tetragonal Sn₂Cu₂ZrMg (P4̄m2), (001)-oriented surface by PET-MAD, on structures that it relaxed and DFT didn't (remark: on the first side of (001), nearest to Cu and Zr) => ΔE‡(H₂* dissociation, MLIP//MLIP) 0.18 eV, transition-state energy for H₂ dissociation (MLIP energies and geometries) -0.17 eV
antiperovskite SnFe₃C (Pm3̄m), (100)-oriented surface by PET-MAD, on structures that it relaxed and DFT didn't (remark: on the Fe2C side of (100), nearest to Fe) => ΔE‡(H₂* dissociation, MLIP//MLIP) 0.09 eV, transition-state energy for H₂ dissociation (MLIP energies and geometries) -0.43 eV, MLIP energy of adjacent coadsorbed H₂ fragments (MLIP-relaxed structures) -1.03 eV